C12H8AuN5O3 (C2)
functional: r2SCAN+D4+SOC
electron effective mass: 3.95 m0

monoclinic C7H6N2 (P2_1), at 1 GPa
functional: DFT-LDA
remark: doubtful
electron effective mass: 3.11 m0

tetragonal AuBa4CuSb2 (P4/mmm)
functional: HSE06 hybrid DFT
electron effective mass: 0.18 m0

trigonal InN2Sc (P-3m1)
functional: DFT-LDA
electron effective mass: 0.19 m0

wolframite indium orthoniobate, -1.6% uniaxial strain along [100]
functional: r2SCAN meta-GGA
remark: doubtful
electron effective mass: 1.20 m0

cubic CdLiPtV (F-43m)
functional: TM
electron effective mass: 0.49 m0

monoclinic C7H8Cl2O4 (C2), at 4 GPa
functional: DFT-LDA
electron effective mass: 4.15 m0

triclinic Br3ClCuGa (P1)
functional: HSE06 hybrid DFT
electron effective mass: 0.44 m0

orthorhombic boron nitride (Fmm2), +4.5% shear strain between [100] and [010]
functional: rev-vdW-DF2
electron effective mass: 0.47 m0

orthorhombic HgMgTe2 (Pmn2_1), -1.5% uniaxial strain along [010]
functional: rSCAN
electron effective mass: 0.10 m0

orthorhombic CdCsMg3P3 (Pmm2)
functional: mBEEF
electron effective mass: 0.39 m0

monoclinic C3N6Y2 (C2/m), +1.2% biaxial strain in the (001) plane
functional: DFT (PBEsol)
electron effective mass: 0.77 m0

CO2-III (Cmce)
functional: HSE06+D3
electron effective mass: 0.71 m0

triclinic C18H12N4 (P-1), +1.5% biaxial strain in the (001) plane
functional: r2SCAN+D3(BJ)
electron effective mass: 1.38 m0

triclinic C9H5N (P-1), +1.5% biaxial strain in the (001) plane
functional: rVV10
electron effective mass: 1.98 m0

orthorhombic CaO3Pt (Cmcm), +1.5% shear strain between [100] and [010]
functional: TASK
remark: doubtful: the differences between the cells may be largely numerical noise or rounding
electron effective mass: 1.19 m0

1T-tin(IV) selenide (P-3m1), +1.5% biaxial strain in the (10-10) plane, other dimensions held
functional: DFT-LDA
electron effective mass: 0.37 m0
experiment: unstrained SnSe2 (trigonal, P-3m1): electron mass 0.4 m_e

SnTiO4 (Cc)
functional: r2SCAN meta-GGA
electron effective mass: 3.71 m0

tetragonal scheelite bismuth orthovanadate
functional: r2SCAN meta-GGA
electron effective mass: 1.12 m0

MgPo (F-43m)
functional: DFT (PBEsol)
electron effective mass: 0.08 m0

monoclinic C6HF5O (Cc)
functional: r2SCAN+D3(BJ)-ATM
electron effective mass: 0.65 m0

orthorhombic Cu2I4Mn (Fmm2), on the lattice of Cu2CoI4
functional: r2SCAN meta-GGA
remark: doubtful
electron effective mass: 2.31 m0

trigonal LiNaS4Sc2 (P3m1), -1.5% biaxial strain in the (0001) plane
functional: r2SCAN meta-GGA
electron effective mass: 0.78 m0

trigonal Cu3Lu3S5Se (P31m), +3% shear strain between [1-100] and [11-20]
functional: DFT (PBEsol)
remark: doubtful
electron effective mass: 0.61 m0

Ge6H14O5 (C2), at 3 GPa
functional: HISS
electron effective mass: 0.75 m0

cubic Be4FeSi (F-43m)
functional: BEEF-vdW
electron effective mass: 0.27 m0

KAgO2 (Pmmm)
functional: r2SCAN meta-GGA
electron effective mass: 0.77 m0

orthorhombic O3SnZr (Amm2), +1% biaxial strain in the (010) plane, other dimensions held
functional: HSE06 hybrid DFT
electron effective mass: 0.37 m0

orthorhombic Al3GaP2Sb2 (Amm2), -3% uniaxial strain along [001]
functional: DFT (PBEsol)
electron effective mass: 0.14 m0

monoclinic CdClI (C2/m)
functional: r2SCAN+rVV10
electron effective mass: 0.29 m0

SiSSe (P21/c), +2% uniaxial strain along [001]
functional: GLLB-SC
electron effective mass: 0.78 m0

C6H4ClNO2 (P-1), at 1.5 GPa
functional: HSE06+D3
electron effective mass: 1.26 m0